Calculated properties

According to DFT (r2SCAN), silicon atom replacing rhodium at the Σ3 [1$\bar{1}$0](111) symmetric tilt grain boundary in RhAl of CsCl type (solute at the most compressed Rh site of the GB, 1 atom per 0.61 nm²) (remark: not checked against measurements; the solute relaxes over 1 Å off that site) has a segregation energy from a substitutional site in bulk RhAl (negative if bound) of -2.27 eV.